Simulation summary

formula & space group & system & functional & remark & surface energy [J m⁻²] \\
\hline
titanium tin nitride Ti$_2$SnN & P6$_3$/mmc & (11$\bar{2}$0)-oriented surface, film thickness 7.8 Å & LDA & doubtful: it includes the strain energy of another functional's geometry & 1.88 \\
Li$_8$Pb$_3$ intermetallic & C2/m & (110)-oriented surface, film thickness 12.1 Å & HISS & doubtful: it includes the strain energy of another functional's geometry & 0.73 \\